Calculated properties

With r²SCAN+rVV10, we obtain for the band of the O-H stretch of hydrogen-bonded OH bonded to Hf and Si (one mode per cell) at the reacting site before the step O-HfCl3* + H2O2 → O-HfCl2(OOH)* + HCl (earlier: HfCl4 binds at O-H and loses Cl as HCl) on α-cristobalite SiO2(101) with a single-silanol density of 4.9 nm⁻² (1.6 nm² surface cell) (remark: such values missed their lab check in r2SCAN+rVV10) a harmonic frequency of 3537 1/cm and a ν̃_harm with H replaced by ²H of 2576 1/cm.
Calculations on the band of the O-H stretch of hydrogen-bonded OH bonded to two Al (the higher in wavenumber of 2 such; one mode per cell) at the reacting site before the step O-SiMe3* + ZnEt2 → O-ZnEt* + SiMe3Et (earlier: SiMe3(NMe2) binds at O-H and loses NMe2 as HNMe2) on hydroxylated (0001) surface of α-Al2O3 at a bridging OH coverage of 15.3 nm⁻² (1.4 nm² surface cell) with rev-vdW-DF2 (remark: such values missed their lab check in r2SCAN+rVV10) yield a harmonic frequency of 3725 1/cm.
With rev-vdW-DF2, we obtain for the band of the antisymmetric N-H stretch of weakly hydrogen-bonded NH2 bonded to Si (one mode per cell) at the reacting site after the step N-H* + Hf(NMe2)4 → N-Hf(NMe2)3* + HNMe2 on (0001) surface of β-Si3N4 bearing 6.0 NH2 and 6.0 NH per square nanometer (1.5 nm² surface cell) (remark: such values missed their lab check in r2SCAN+rVV10; the product may have lower forms) a harmonic frequency of 3490 1/cm.
With PBEsol, we obtain for the band of the skeletal bend at Ti bonded to three N and three Ru (one mode per cell) at the reacting site after the step Ti(NMe2)4 → Ti(NMe2)3* + NMe2* on bare (0001)-oriented Ru (1.0 nm² surface cell) (remark: such values missed their lab check in r2SCAN+rVV10; the product may have lower forms) a harmonic frequency of 317 1/cm.
With r²SCAN+rVV10, we obtain for the band of the symmetric Ru-O stretch of O bonded to three Cu and Ru (mixed with the antisymmetric Cu-O stretch of O bonded to three Cu and Ru; one mode per cell) at the reacting site after the step RuO4 → RuO3* + O* on bare (111)-oriented Cu (0.9 nm² surface cell) (remark: such values missed their lab check in r2SCAN+rVV10; the product may have lower forms) a harmonic frequency of 569 1/cm.
Calculations on the band of the antisymmetric N-C stretch of CH3 bonded to N (mixed with the rock of CH3 bonded to N; the 2nd highest in wavenumber of 3 such; one mode per cell) at the reacting site after the step Hf(NMe2)4 → Hf(NMe2)3* + NMe2* on pristine AlN(10-10) (0.9 nm² surface cell) with r²SCAN+rVV10 (remark: the product may have lower forms) yield a harmonic frequency of 1138 1/cm.
Calculations on the complex formed by a Si dopant on a Ga site and a Ca dopant on a Ga site in beta-Ga2O3 (space group C2/m) (charge 0, at a 6-fold site of Ga and a 4-fold site of Ga, C1 symmetry, local vibrational mode: the 3rd highest of 4, mainly a stretch of O-Si) with PBEsol at r²SCAN's lattice (remark: its lab check passed, but had no case like this; may lie within the host's longitudinal optical band) yield a harmonic vibrational frequency of 830 1/cm.
Calculations on the band of the symmetric Rh-N stretch of N bonded to two C and two Rh (mixed with the motion of the slab's own bonds; one mode per cell) at the reacting site before the step NMe2* + H* → HNMe2 (earlier: HNMe2 dissociates at a bond to H) on bare Rh(111) (1.0 nm² cell) with rev-vdW-DF2 (remark: such values missed their lab check in r2SCAN+rVV10) yield a harmonic frequency of 309 1/cm.
Calculations on F on O's site next to Si on Ge's site in α-quartz GeO2 (space group P3121) (charge +1, C1 symmetry, local vibrational mode: the 3rd highest of 9) with PBEsol at r²SCAN's lattice (remark: its lab check passed, but had no case like this; may lie within the host's longitudinal optical band) yield a harmonic vibrational frequency of 996 1/cm.
Calculations on the band of the Ga-O stretch of OH bonded to Ga (the lower in wavenumber of 2 such; one mode per cell) at the reacting site before the step O-GaMe2* + H2O → O-GaMe(OH)* + CH4 (earlier: GaMe3 binds at O-H and loses Me as CH4) on amorphous InGaZnO4 with 6.9 OH per nm² (1.2 nm² cell) with r²SCAN+rVV10 (remark: such values missed their lab check in r2SCAN+rVV10; one small patch, and a learned potential made the glass) yield a harmonic frequency of 629 1/cm and a ν̃_harm with H replaced by ²H of 639 1/cm.
With rev-vdW-DF2, we obtain for the band of the symmetric Si-C stretch of CH3 bonded to Mo and Si (one mode per cell) at the reacting site after the step SiHMe3 → SiMe3* + H* on bare (110)-oriented Mo (1.1 nm² surface cell) (remark: such values missed their lab check in r2SCAN+rVV10; the product may have lower forms) a harmonic frequency of 573 1/cm.
With r²SCAN+rVV10, we obtain for the band of the skeletal bend at C bonded to Mo and O (mixed with the skeletal bend at Mo bonded to three Al and five C; the 3rd highest in wavenumber of 4 such; 2 modes per cell) at the reacting site after the step Mo(CO)6 → Mo(CO)5* + CO* on bare (111)-oriented Al (1.1 nm² surface cell) (remark: such values missed their lab check in r2SCAN+rVV10; the product may have lower forms) an intensity-weighted centroid of the harmonic frequencies of 375 1/cm.
Calculations on N on S's site in zinc-blende ZnS (space group F-43m) (charge -1, Td symmetry, local vibrational mode: the highest of 2, 3-fold degenerate) with r2SCAN yield a harmonic vibrational frequency of 568 1/cm, a harmonic frequency calculated in the 64-atom host supercell with one k-point of 565 1/cm and a harmonic wavenumber after ¹⁴N → ¹⁵N isotopic substitution at the defect N atom of 550 1/cm.
With rev-vdW-DF2, we obtain for the band of the umbrella of GeH3 bonded to Si (one mode per cell) at the reacting site after the step Ge2H6(g) → GeH3* + GeH3* (at the two atoms of one dimer (bare Si and bare Sn)) on Si (001) (2×1 phase, H-capped elsewhere) (2.4 nm² surface cell) (remark: the product may have lower forms) a harmonic frequency of 756 1/cm.
Calculations on Sr on Hf's site next to interstitial H in HfO2 (space group Pca21) (charge -3, C1 symmetry, local vibrational mode: the highest of 3) with RPBE at r²SCAN's lattice yield a harmonic vibrational frequency of 1475 1/cm.
Calculations on the band of the Hf-S stretch of S bonded to Ge and Hf (mixed with the Ge-S stretch of S bonded to Ge and Hf; one mode per cell) at the reacting site after the step S-H* + HfCl4 → S-HfCl3* + HCl on Ge(100)-2×1 saturated with one SH and one H per dimer (SH groups aligned on one side of the row) (1.3 nm² surface cell) with r²SCAN+rVV10 (remark: the product may have lower forms) yield a harmonic frequency of 361 1/cm and a ν̃_harm with H replaced by ²H of 359 1/cm.
With RPBE at r²SCAN's lattice, we obtain for the complex formed by a P dopant on a N site and a Mn dopant on a Ga site in wurtzite GaN (charge +1, Cs but nearly C3v symmetry, local vibrational mode: the highest of 3, mainly a stretch of Mn-P, in a phonon gap) (remark: its lab check passed, but had no case like this) a harmonic vibrational frequency of 458 1/cm.
Calculations on the band of the antisymmetric Si-C stretch of CH3 bonded to Si (mixed with the rock of CH3 bonded to Si; 2 modes per cell) at the reacting site after the step SiMe3(NMe2) → SiMe3* + NMe2* on bare hexagonal La2O3(0001) (1.2 nm² cell) with rev-vdW-DF2 (remark: such values missed their lab check in r2SCAN+rVV10; the product may have lower forms) yield an intensity-weighted centroid of the harmonic frequencies of 662 1/cm.
Calculations on a Na dopant on an In site in c-In2O3 (charge 0, C2 symmetry, local vibrational mode: the only one, mainly a stretch of O-O) with r2SCAN (remark: its lab check passed, but had no case like this) yield a harmonic vibrational frequency of 807 1/cm, a ¹⁸O-labelled mode wavenumber in the harmonic approximation (label replacing the ¹⁶O of the defect) of 784 1/cm and an ω_harm (¹⁶O → ¹⁸O at an O 1.51 Å from the defect O) of 784 1/cm.
With r²SCAN+rVV10, we obtain for the band of the torsion of OH bonded to Ga (the 2nd highest in wavenumber of 3 such; one mode per cell) at the reacting site after the step O-H* + MoO2Cl2 → O-MoO2Cl* + HCl on (110) face of GaAs whose topmost Ga atoms each carry one OH and whose topmost As atoms each carry one H (1.4 nm² surface cell) (remark: the product may have lower forms) a harmonic frequency of 398 1/cm and a ν̃_harm with H replaced by ²H of 288 1/cm.
Calculations on the complex formed by an interstitial H atom and a vanadium dopant on a Si site in 4H-SiC (space group P63mc) (4H polytype, charge -1, nearly C3v symmetry, local vibrational mode: the 3rd highest of 3) with RPBE at r²SCAN's lattice yield a harmonic vibrational frequency of 1190 1/cm.
Calculations on the band of the Si-O stretch of OH bonded to Si (mixed with the bend of OH bonded to Si; motion of the slab's own bonds; the lower in wavenumber of 2 such; 2 modes per cell) at the reacting site before the step O-H* + Hf(NMe2)4 → O-Hf(NMe2)3* + HNMe2 on Si0.5Ge0.5(100), with OH on each dimer's Si and H on its Ge, on alternate sides of the row (1.2 nm² cell) with r²SCAN+rVV10 (remark: one random arrangement of the alloy) yield an intensity-weighted centroid of the harmonic frequencies of 804 1/cm.